First-principles data

* Pb4SeTe3 (space group R3m): DFT-PBE heat of formation -0.35 eV per atom
* W3SnSe3Te5 (space group Pm): PBE+D3(BJ) heat of formation -0.10 eV per atom
* Al12W (space group Im-3): PET-OMat-S (machine-learned potential) heat of formation -0.09 eV per atom
* half-Heusler NiSbSc: PET-OMat-S (machine-learned potential) heat of formation -0.88 eV per atom
* AuScO3 (space group C2/c): DFT-PBE heat of formation -1.74 eV per atom
* Sr2TiSnO6 (space group P4/mmm): DFT-PBE (remark: doubtful: it includes the strain energy of another functional's geometry) heat of formation -2.63 eV per atom
* Cu2Al3 (space group P-3m1): MACE-MPA-0 (machine-learned potential) heat of formation -0.17 eV per atom
* S8Se2Sn4Zr (space group P3m1): WC (remark: doubtful: it includes the strain energy of another functional's geometry) heat of formation -0.65 eV per atom
* CaO6Sn2Sr (space group Pmm2): MACE-MPA-0 (machine-learned potential) heat of formation -2.30 eV per atom
* HfMoO5 (space group C2/m), Cm atomic arrangement with 86% mixed pairs: DFT-r2SCAN heat of formation -2.74 eV per atom
* Al3NPSb (space group P3m1): DFT-PBEsol heat of formation -0.28 eV per atom
* Al5Ga2N7 (space group R3m): DFT (LDA) (remark: doubtful: it includes the strain energy of another functional's geometry) heat of formation -1.48 eV per atom
* WPtSe4 (space group P2/m): rVV10 heat of formation -0.17 eV per atom
* rock-salt CV (space group Fm-3m): DFT-r2SCAN heat of formation -0.59 eV per atom; vs experiment: formation enthalpy = -24.35 kcal/mol (298 K, sample of questionable purity and stoichiometry, combustion calorimetry)
* Co4IrSi10 (space group I4/mmm): DFT-PBEsol (remark: doubtful: it includes the strain energy of another functional's geometry) heat of formation -0.55 eV per atom
* NiPtSi2Ta2 (space group P2_1/m): r2SCAN+rVV10 (remark: doubtful: it includes the strain energy of another functional's geometry) heat of formation -0.75 eV per atom
* Ga2Ge4O11 (space group P-1): DFT (LDA) (remark: doubtful: it includes the strain energy of another functional's geometry) heat of formation -1.90 eV per atom
* Bi3SbSe3Te3 (space group R3m): DFT (LDA) (remark: doubtful: it includes the strain energy of another functional's geometry) heat of formation -0.26 eV per atom
* Au7InO4 (space group C2/m): DFT-PBEsol heat of formation 0.00 eV per atom
* SnGe (space group F-43m): DFT-PBE heat of formation 0.02 eV per atom
* ZrTiTaN3 (space group P-3m1), P-3m1 order with 0% unlike pairs: DFT-PBE (remark: doubtful: it includes the strain energy of another functional's geometry) heat of formation -1.42 eV per atom
* Al2Si2Sr (space group P-3m1): optB86b-vdW heat of formation -0.34 eV per atom
* TiTaGe2Si2 (space group F222): DFT-PBEsol heat of formation -0.50 eV per atom
* FeCo2Pt (space group P-6m2): PET-OMat-S (machine-learned potential) heat of formation 0.02 eV per atom
* GaIn2N3 (space group Cc): SevenNet-l3i5+D3(BJ) (machine-learned potential) heat of formation -0.20 eV per atom
* Ag3AlGa2S3Se3 (space group Cm): rVV10 heat of formation -0.28 eV per atom
* Cd3Sn2ZnO6 (space group P4mm): DFT-PBEsol (remark: doubtful: it includes the strain energy of another functional's geometry) heat of formation -0.91 eV per atom
* NbSSe, 2D sheet: DFT (LDA) (remark: doubtful: it includes the strain energy of another functional's geometry) heat of formation -1.02 eV per atom
* CaMnO5Si (space group C2/c): PBE+U heat of formation -2.82 eV per atom
* S4TaW (space group R3m): PBE+D3(BJ) heat of formation -1.05 eV per atom
* Cd2HgTe4Zn (space group P3m1), P3m1 atomic arrangement with 30% mixed pairs: LAK (remark: doubtful: it includes the strain energy of another functional's geometry) heat of formation -0.43 eV per atom
* Pb2STe (space group R-3m): SCAN heat of formation -0.50 eV per atom